First-principles data

According to HSE06 hybrid DFT, Ag5Ga3 (C2/m) has a density of states within about 0.2 eV of the Fermi energy of 0.229 states/eV per atom.
At the DFT-LDA level, Ta4IrCu3 (Pmmm) (+2.25% uniaxial strain along [010]) shows a density of states within about 0.2 eV of the Fermi energy of 0.739 states/eV per atom.
At the r2SCAN meta-GGA level, Co2Nb3Ge4 (C2/m) (using the Co2Hf3Ge4 cell parameters) shows a density of states within about 0.2 eV of the Fermi energy of 0.518 states/eV per atom, a spin polarization ratio near the Fermi energy of 0.58 % and a largest local magnetic moment (spin contribution) of 0.870 Bohr magnetons.
According to MS-B86bl, Ta2Co2Al (P4/mbm) has a density of states within about 0.2 eV of the Fermi energy of 0.619 states/eV per atom.
At the AM05 level, CV2 (P-3m1) (biaxially strained by -1% in the (11-20) plane) shows a density of states within about 0.2 eV of the Fermi energy of 0.536 states/eV per atom and an average vF of 2.195 10⁵ m/s.
According to DFT-LDA, Zn6SnSiNF (F-43m) (remark: doubtful) has a density of states within about 0.2 eV of the Fermi energy of 0.315 states/eV per atom.
At the HSE06 hybrid DFT level, PbWS2Se2 (P-3m1) (using the SnWS2Se2 cell parameters) shows a density of states within about 0.2 eV of the Fermi energy of 0.243 states/eV per atom.
At the r2SCAN+rVV10 level, NbW2Mo4 (C2/m) (under 4 GPa pressure) shows a density of states within about 0.2 eV of the Fermi energy of 0.446 states/eV per atom.